Zr2VB4 (Immm), -1.2% biaxial strain in the (001) plane | GGA-PBEsol (remark: without LO-TO splitting) | ω_max(Γ) 889 1/cm
Y₆Co₄NiPd (I4/mmm, no. 139) | r²SCAN | average volume per atom 19.8 Å³/atom
GaAl₃Sb₃As (Pmm2, no. 25) | r²SCANh | calculated VBM–CBM gap 1.33 eV
PtSTe (F-43m) | HISS | average volume per atom 24.6 Å³/atom
YTiPt₄Al₂ (P6̄m2, no. 187) | HSE06 | N(E) within ~0.2 eV of EF 0.543 states/eV per atom
BeCdSe₂ (Pmc2₁, no. 26) | GGA-PBEsol | static dielectric constant ε0 9.8
BaFeO₃ (Pm3̄m, no. 221), -2.25% biaxial strain in the (001) plane | PET-OMat-S (machine-learned potential) (remark: without LO-TO splitting) | ω_max(Γ) 473 1/cm
Mn₇Pd (Im3̄m, no. 229) | PET-OMat-S (machine-learned potential) | ΔHf 0.13 eV/atom
SbO₂F (Cc, no. 9) | PET-OMat-S+D3(BJ) (machine-learned potential) | average volume per atom 12.7 Å³/atom
ZrIrRhIn (I4̄m2, no. 119) | GGA-PBEsol | ΘD (elastic) 344.2 K
SrGaAlS₄ (P4/nbm, no. 125) | GGA-PBEsol | average volume per atom 22.9 Å³/atom
Mg6GeO8 (Fm-3m) | HSE06+BSE | refractive index at λ = 589 nm from the Bethe–Salpeter equation 1.822
SrCaPdGa (Amm2, no. 38) | PET-OMat-S (machine-learned potential) | ΔHf -0.57 eV/atom
CaAg₂S₄ (I4₁/a, no. 88) | GGA-PBEsol (remark: without LO-TO splitting) | ω_max(Γ) 359 1/cm
Ag3PdNi (P2/m), at 4 GPa | LDA | magnetic moment per atom 0.00 μB/atom
ZrTi3N4O2 (Cm) | HSE06 | ΔHf -2.07 eV/atom
Ag2ZnSiO4 (Pc), -1.5% biaxial strain in the (001) plane | GGA-PBEsol | lowest zone-center optical phonon frequency (negative if imaginary) 38.73 1/cm
Ba4As2BrI (R-3m) | GGA-PBEsol | ΔHf -1.62 eV/atom
CdZn₂S₃ (I4̄m2, no. 119), +3% biaxial strain in the (001) plane | PET-MAD-S 1.6 (machine-learned potential) | average lattice thermal conductivity at room temperature 11.59 W/(m·K) | κph(300 K) perpendicular to the c axis 12.63 W/(m·K) | mean phonon thermal conductivity κph at room temperature, excluding phonon-isotope scattering 12.20 W/(m·K)
Tl₂AgRhH₆ (P3̄m1, no. 164) | PET-OMAD-S (machine-learned potential) | average volume per atom 13.3 Å³/atom
Nb₃Si₅As (C2, no. 5) | r²SCAN | mean distance between the silicon site and the 10 closest atoms 2.711 Å
Be₂CdZnTe₂Se₂ (Pmm2, no. 25) | GGA-PBEsol | electron effective mass 0.19 m_0
LuSc₂In₂N₅ (Imm2, no. 44) | GGA-PBEsol | average volume per atom 12.1 Å³/atom
YSc₂Pt₆Pd₃ (C2/m, no. 12) | HSEsol | calculated VBM–CBM gap 0.00 eV